Computed values

| crystal | space group | theory | remark | bulk modulus B0 [GPa] |
|---|---|---|---|---|
| IrSbTe | Pca21 | PBEsol | - | 139 |
| BaSrSn2S6 | Amm2 | PBEsol | - | 58 |
| ScHBrI | R3m | LDA | - | 37 |
| GeSnSSe | R-3m | PBEsol | - | 63 |
| HfPbSi2CGe3 | Cm | PBEsol | - | 69 |
| BaIr2B2 | Fddd | MACE-MPA-0 (machine-learned potential) | - | 151 |
| Sc2Co3Pt | R-3m | PBEsol | - | 167 |
| BaCu2O3 | Cmmm | MACE-MPA-0 (machine-learned potential) | - | 84 |
| MgCd2Zn3Te6 | P3m1 | PBEsol | - | 44 |
| Ir3Sn2Pb | R32 | PET-OMAD-S (machine-learned potential) | - | 154 |
| Ca2Al2S5 | Ima2 | HSE06 | - | 67 |
| Ag2CdGeSe2Te2 | Fmm2 | PET-MAD-S 1.6 (machine-learned potential) | - | 46 |
| CsK2YNb2O8 | P-3m1 | PBEsol | - | 44 |
| Ta5VPd4 | Cmmm | PBEsol | doubtful: it relaxed to a cell whose proportions differ from the given one's by over 8% | 215 |
| Fe5S4 | I4/m | PBEsol | - | 158 |
| ScTi2B6 | P6/mmm | PET-OMat-S (machine-learned potential) | - | 219 |